{"formula": "monoclinic HfO2", "sg": "P2_1/c", "case": "O_i, charge -1, spin 1/2, about C1 symmetry, nucleus: O with 3 Hf at 2.05 to 2.10 Å, 4.44 Å from the atom with the most spin", "xc": "HSE06", "remark": "this charge is never the stable one", "principal ¹⁷O hyperfine value (smallest in size) [MHz]": -1.92, "principal ¹⁷O hyperfine value (middle in size) [MHz]": -2.06, "principal ¹⁷O hyperfine value (largest in size) [MHz]": -10.8, "core-polarization part of the isotropic ¹⁷O hyperfine coupling [MHz]": 2.29}
{"formula": "α-Al2O3", "sg": "R-3c", "case": "nearest-neighbor v_O–Si_Al pair, charge -2, spin 1/2, about C1 symmetry, nucleus: O with 3 Al at 1.78 to 1.85 Å, 2.37 Å from the atom with the most spin", "xc": "HSE06", "principal ¹⁷O hyperfine value (smallest in size) [MHz]": -71.4, "principal ¹⁷O hyperfine value (middle in size) [MHz]": -71.5, "principal ¹⁷O hyperfine value (largest in size) [MHz]": -104, "core-polarization part of the isotropic ¹⁷O hyperfine coupling [MHz]": 7.53}
{"formula": "α-quartz SiO2", "sg": "P3221", "case": "Al on Si's site next to B on Si's site, charge -1, spin 1/2, about C1 symmetry, nucleus: O with 1 B at 1.44 Å and 1 Si at 1.59 Å, 2.35 Å from the atom with the most spin", "xc": "HSE06", "remark": "HSE06, which gave the structure, may spread the hole too far", "principal ¹⁷O hyperfine value (smallest in size) [MHz]": 6.28, "principal ¹⁷O hyperfine value (middle in size) [MHz]": 6.82, "principal ¹⁷O hyperfine value (largest in size) [MHz]": -21.1, "core-polarization part of the isotropic ¹⁷O hyperfine coupling [MHz]": 7.44}
{"formula": "B4 ZnO", "case": "nearest-neighbor H_i–Cu_Zn pair, charge +1, spin 1/2, about Cs symmetry, nucleus: O with 1 Cu at 1.90 Å and 3 Zn at 2.02 Å, 1.9 Å from the atom with the most spin", "xc": "HSE06", "principal ¹⁷O hyperfine value (smallest in size) [MHz]": -23.3, "principal ¹⁷O hyperfine value (middle in size) [MHz]": -23.6, "principal ¹⁷O hyperfine value (largest in size) [MHz]": -84.2, "core-polarization part of the isotropic ¹⁷O hyperfine coupling [MHz]": 16.5}